1. La2TaSbO8 (space group Cm): DFT-r2SCAN (remark: doubtful: the cell and its end members may not have kept one structure) mixing energy relative to LaTaO$_{4}$ and LaSbO$_{4}$ in the Cmc21 structure -1.082 meV per atom